Simulation summary

- Ru [P6₃/mmc], ordered Ni-for-Ru substitution (1 per 16 Ru sites), Ru₁₅Ni (P6̄m2), uncharged cell: r2SCAN (remark: good to about 1 Å³) ΔV per Ni atom vs. the undoped host -2.4 Å^3